| Compound | Case | Functional | Equilibrium length of the newly formed O-Si bond in the optimized product structure [Å] |
|---|---|---|---|
| α-cristobalite SiO₂(101), θ(F) = 4.9 nm⁻² | ligand transfer F* + Si(CH3)3(OCH3) → OCH3* + SiF(CH3)3, which hands OCH3 to a top Si atom (originally bonded to 3 O and 1 F), surface area of 1.63 nm² per cell | r2SCAN+rVV10 | 1.60 |